Relaxed structures from a DFT study of Al on C's site next to N on C's site in C (Fd-3m)

They can include metastable forms, forms that only their symmetry keeps from distorting, and reference structures, such as a clean host or a free molecule. Many lattices were held, and may come from another functional. Learned potentials proposed many of the starting structures, and made any amorphous part.

A supercell with the defect (1 Al, 94 C and 1 N atoms, charge -1, net moment 1 μB), relaxed in r2SCAN:
96
Lattice="-7.1196 3.5598 3.5598 -7.1196 -5.3397 1.7799 0 1.7799 8.8994" pbc="T T T"
C -3.998 -2.211 1.315
C -2.215 -0.437 1.33
C -4.875 -3.112 2.185
C -3.115 -1.333 2.221
C -4.903 0.441 2.227
C -1.323 0.457 2.219
C -7.562 -4.006 3.006
C -5.79 -2.238 3.014
C -4.025 -0.469 3.114
C -7.583 -0.421 3.088
C -5.783 1.335 3.118
C -2.252 1.3 3.131
N -6.673 -3.134 3.661
C -8.563 -1.226 3.9
C -10.238 -3.116 4.007
C -4.919 -1.362 4.001
C -6.677 0.448 4.007
C -3.144 0.415 3.998
C -8.452 2.226 4
C -4.895 2.23 4.009
Al -7.501 -2.284 4.876
C -11.122 -2.224 4.896
C -2.229 -0.455 4.894
C -9.362 -0.418 4.878
C -5.753 -0.419 4.914
C -7.561 1.337 4.895
C -3.995 1.344 4.898
C -5.788 3.122 4.896
C -13.798 -1.358 5.742
C -10.237 -1.336 5.785
C -3.121 -1.341 5.78
C -8.45 0.447 5.783
C -1.332 0.421 5.807
C -4.871 0.47 5.781
C -6.675 2.231 5.784
C -3.121 2.226 5.804
C -8.57 -3.251 5.902
C -6.539 -1.219 5.909
C -7.583 -4.042 6.711
C -9.36 -2.245 6.697
C -5.742 -2.204 6.716
C -11.128 -0.443 6.673
C -7.538 -0.42 6.698
C -3.992 -0.441 6.677
C -9.34 1.336 6.67
C -5.779 1.344 6.677
C -2.22 1.328 6.677
C -7.554 3.124 6.672
C -6.675 -3.115 7.572
C -12.011 -1.344 7.588
C -8.451 -1.337 7.561
C -4.867 -1.335 7.594
C -10.239 0.443 7.558
C -3.111 0.448 7.567
C -6.679 0.471 7.585
C -8.456 2.23 7.56
C -4.9 2.225 7.574
C -6.666 3.987 7.593
C -7.561 -2.225 8.449
C -9.345 -0.446 8.444
C -11.12 -2.241 8.457
C -5.777 -0.436 8.458
C -11.134 1.32 8.451
C -4.004 1.337 8.454
C -7.562 1.35 8.459
C -5.79 3.097 8.478
C -12.776 -0.575 8.612
C -8.457 -3.119 9.336
C -10.241 -1.337 9.336
C -6.676 -1.332 9.332
C -8.463 0.45 9.33
C -4.899 0.457 9.344
C -3.117 2.229 9.342
C -12.002 0.43 9.371
C -6.681 2.226 9.354
C -9.356 -2.223 10.212
C -5.776 -2.229 10.21
C -11.113 -0.441 10.245
C -7.573 -0.437 10.206
C -9.346 1.335 10.226
C -5.79 1.346 10.223
C -7.567 3.11 10.236
C -4.004 3.114 10.24
C -12.015 -1.339 11.132
C -8.482 -1.333 11.078
C -10.245 0.44 11.114
C -6.682 0.466 11.084
C -8.451 2.241 11.107
C -6.676 3.997 11.119
C -12.9 -0.447 12.015
C -9.365 -0.427 11.988
C -11.107 1.342 12.024
C -9.339 3.12 12.011
C -7.56 4.882 11.995
C -12.009 0.444 12.898
C -10.242 2.25 12.909

A supercell with the defect (1 Al, 94 C and 1 N atoms, charge -1, net moment 1 μB), relaxed in HSE06:
96
Lattice="-7.1196 3.5598 3.5598 -7.1196 -5.3397 1.7799 0 1.7799 8.8994" pbc="T T T"
C -3.998 -2.211 1.315
C -2.215 -0.437 1.33
C -4.875 -3.111 2.184
C -3.115 -1.333 2.22
C -4.902 0.441 2.227
C -1.323 0.458 2.219
C -7.562 -4.007 3.005
C -5.79 -2.237 3.013
C -4.025 -0.469 3.114
C -7.582 -0.42 3.086
C -5.783 1.335 3.118
C -2.254 1.299 3.13
N -6.671 -3.136 3.656
C -8.564 -1.224 3.897
C -10.238 -3.116 4.007
C -4.92 -1.362 4
C -6.676 0.448 4.007
C -3.144 0.414 3.998
C -8.452 2.226 4
C -4.895 2.23 4.009
Al -7.5 -2.286 4.875
C -11.122 -2.224 4.896
C -2.229 -0.455 4.894
C -9.363 -0.417 4.879
C -5.752 -0.418 4.913
C -7.561 1.338 4.895
C -3.995 1.344 4.898
C -5.788 3.122 4.896
C -13.798 -1.358 5.741
C -10.237 -1.336 5.785
C -3.121 -1.34 5.78
C -8.45 0.447 5.783
C -1.333 0.42 5.808
C -4.87 0.47 5.781
C -6.674 2.23 5.784
C -3.121 2.226 5.805
C -8.572 -3.254 5.904
C -6.536 -1.217 5.912
C -7.583 -4.044 6.712
C -9.361 -2.244 6.698
C -5.74 -2.205 6.718
C -11.129 -0.443 6.673
C -7.539 -0.419 6.699
C -3.993 -0.441 6.677
C -9.341 1.336 6.67
C -5.78 1.343 6.677
C -2.22 1.328 6.677
C -7.554 3.124 6.672
C -6.674 -3.116 7.572
C -12.01 -1.344 7.588
C -8.451 -1.337 7.561
C -4.866 -1.335 7.595
C -10.239 0.443 7.558
C -3.111 0.448 7.567
C -6.679 0.471 7.585
C -8.456 2.23 7.56
C -4.9 2.225 7.574
C -6.667 3.986 7.595
C -7.562 -2.225 8.449
C -9.345 -0.446 8.444
C -11.121 -2.24 8.457
C -5.778 -0.435 8.458
C -11.134 1.32 8.452
C -4.004 1.337 8.454
C -7.563 1.35 8.459
C -5.79 3.096 8.478
C -12.777 -0.575 8.613
C -8.457 -3.119 9.336
C -10.241 -1.337 9.336
C -6.676 -1.332 9.332
C -8.463 0.451 9.33
C -4.899 0.457 9.344
C -3.117 2.228 9.342
C -12.001 0.431 9.373
C -6.681 2.226 9.354
C -9.356 -2.224 10.212
C -5.777 -2.229 10.21
C -11.113 -0.441 10.246
C -7.573 -0.437 10.206
C -9.346 1.335 10.226
C -5.79 1.346 10.223
C -7.567 3.11 10.236
C -4.004 3.114 10.239
C -12.015 -1.339 11.132
C -8.483 -1.332 11.077
C -10.245 0.44 11.114
C -6.682 0.466 11.084
C -8.451 2.241 11.107
C -6.676 3.997 11.118
C -12.9 -0.447 12.015
C -9.366 -0.428 11.987
C -11.107 1.342 12.024
C -9.339 3.12 12.011
C -7.56 4.881 11.994
C -12.008 0.444 12.898
C -10.241 2.25 12.909

A supercell with the defect (1 Al, 94 C and 1 N atoms, charge -1, net moment 1 μB), relaxed in PBEsol:
96
Lattice="-7.1196 3.5598 3.5598 -7.1196 -5.3397 1.7799 0 1.7799 8.8994" pbc="T T T"
C -3.997 -2.21 1.315
C -2.215 -0.438 1.33
C -4.872 -3.112 2.184
C -3.115 -1.333 2.22
C -4.903 0.441 2.226
C -1.324 0.457 2.219
C -7.562 -4.01 3.006
C -5.787 -2.238 3.015
C -4.025 -0.47 3.114
C -7.581 -0.421 3.088
C -5.783 1.335 3.118
C -2.254 1.298 3.129
N -6.665 -3.143 3.659
C -8.565 -1.224 3.896
C -10.238 -3.117 4.007
C -4.919 -1.362 4.001
C -6.676 0.447 4.007
C -3.145 0.414 3.998
C -8.452 2.225 4
C -4.894 2.23 4.008
Al -7.499 -2.286 4.881
C -11.121 -2.224 4.895
C -2.229 -0.455 4.894
C -9.362 -0.418 4.88
C -5.752 -0.418 4.913
C -7.56 1.337 4.895
C -3.994 1.345 4.898
C -5.788 3.122 4.894
C -13.797 -1.36 5.74
C -10.236 -1.336 5.785
C -3.122 -1.34 5.78
C -8.45 0.446 5.784
C -1.333 0.42 5.808
C -4.87 0.471 5.781
C -6.675 2.23 5.784
C -3.122 2.227 5.805
C -8.576 -3.257 5.907
C -6.533 -1.213 5.915
C -7.583 -4.043 6.712
C -9.361 -2.243 6.698
C -5.74 -2.204 6.718
C -11.128 -0.443 6.672
C -7.539 -0.419 6.7
C -3.993 -0.441 6.678
C -9.341 1.336 6.67
C -5.779 1.344 6.677
C -2.22 1.328 6.677
C -7.555 3.123 6.672
C -6.674 -3.115 7.571
C -12.012 -1.342 7.586
C -8.451 -1.337 7.561
C -4.866 -1.334 7.595
C -10.239 0.444 7.558
C -3.112 0.448 7.568
C -6.679 0.472 7.586
C -8.457 2.23 7.561
C -4.901 2.226 7.574
C -6.667 3.989 7.592
C -7.562 -2.225 8.449
C -9.345 -0.446 8.444
C -11.123 -2.239 8.457
C -5.777 -0.435 8.459
C -11.134 1.321 8.452
C -4.004 1.337 8.454
C -7.563 1.351 8.46
C -5.79 3.098 8.476
C -12.782 -0.569 8.605
C -8.457 -3.119 9.336
C -10.242 -1.336 9.335
C -6.676 -1.332 9.332
C -8.463 0.45 9.33
C -4.899 0.458 9.344
C -3.117 2.228 9.342
C -12.004 0.432 9.37
C -6.682 2.227 9.354
C -9.356 -2.224 10.212
C -5.776 -2.229 10.21
C -11.114 -0.442 10.244
C -7.573 -0.438 10.207
C -9.346 1.334 10.226
C -5.79 1.346 10.224
C -7.567 3.11 10.237
C -4.004 3.114 10.239
C -12.016 -1.338 11.131
C -8.482 -1.332 11.079
C -10.245 0.44 11.113
C -6.683 0.465 11.085
C -8.451 2.24 11.107
C -6.676 3.996 11.118
C -12.899 -0.447 12.014
C -9.365 -0.429 11.987
C -11.106 1.341 12.025
C -9.339 3.12 12.011
C -7.56 4.881 11.994
C -12.008 0.443 12.898
C -10.241 2.25 12.909

A supercell with the defect (1 Al, 94 C and 1 N atoms, charge -1, net moment 1 μB), relaxed in RPBE:
96
Lattice="-7.1196 3.5598 3.5598 -7.1196 -5.3397 1.7799 0 1.7799 8.8994" pbc="T T T"
C -3.997 -2.21 1.315
C -2.215 -0.438 1.33
C -4.873 -3.112 2.184
C -3.115 -1.333 2.22
C -4.902 0.441 2.226
C -1.323 0.457 2.219
C -7.563 -4.01 3.006
C -5.786 -2.237 3.015
C -4.025 -0.469 3.114
C -7.581 -0.421 3.088
C -5.783 1.335 3.118
C -2.253 1.299 3.129
N -6.666 -3.142 3.663
C -8.563 -1.226 3.898
C -10.237 -3.116 4.007
C -4.919 -1.362 4.001
C -6.676 0.447 4.007
C -3.145 0.414 3.998
C -8.452 2.225 4
C -4.894 2.23 4.008
Al -7.499 -2.286 4.88
C -11.121 -2.224 4.895
C -2.23 -0.455 4.894
C -9.362 -0.419 4.88
C -5.753 -0.418 4.913
C -7.561 1.337 4.895
C -3.995 1.345 4.898
C -5.788 3.122 4.894
C -13.797 -1.36 5.74
C -10.236 -1.336 5.785
C -3.122 -1.34 5.78
C -8.45 0.446 5.784
C -1.333 0.42 5.808
C -4.87 0.47 5.781
C -6.675 2.23 5.784
C -3.122 2.226 5.805
C -8.574 -3.254 5.905
C -6.536 -1.215 5.913
C -7.583 -4.042 6.711
C -9.361 -2.243 6.697
C -5.741 -2.204 6.717
C -11.128 -0.443 6.672
C -7.54 -0.419 6.699
C -3.993 -0.441 6.677
C -9.341 1.336 6.67
C -5.78 1.344 6.677
C -2.22 1.328 6.677
C -7.555 3.124 6.672
C -6.674 -3.115 7.571
C -12.011 -1.343 7.586
C -8.452 -1.336 7.56
C -4.866 -1.334 7.595
C -10.239 0.444 7.558
C -3.112 0.448 7.568
C -6.679 0.471 7.586
C -8.457 2.23 7.56
C -4.9 2.226 7.574
C -6.667 3.989 7.592
C -7.562 -2.225 8.449
C -9.345 -0.446 8.444
C -11.122 -2.239 8.457
C -5.778 -0.435 8.458
C -11.134 1.321 8.452
C -4.004 1.337 8.454
C -7.563 1.351 8.46
C -5.79 3.098 8.477
C -12.781 -0.57 8.607
C -8.457 -3.119 9.336
C -10.242 -1.336 9.336
C -6.676 -1.332 9.333
C -8.463 0.451 9.33
C -4.899 0.457 9.344
C -3.117 2.228 9.342
C -12.004 0.432 9.37
C -6.682 2.227 9.354
C -9.356 -2.224 10.212
C -5.776 -2.229 10.21
C -11.114 -0.442 10.244
C -7.573 -0.437 10.207
C -9.346 1.335 10.226
C -5.79 1.346 10.224
C -7.567 3.11 10.236
C -4.003 3.114 10.239
C -12.016 -1.338 11.131
C -8.482 -1.332 11.079
C -10.245 0.44 11.114
C -6.683 0.465 11.085
C -8.451 2.24 11.107
C -6.676 3.996 11.118
C -12.899 -0.447 12.014
C -9.365 -0.429 11.988
C -11.106 1.342 12.024
C -9.339 3.12 12.011
C -7.56 4.881 11.994
C -12.008 0.443 12.898
C -10.241 2.25 12.909
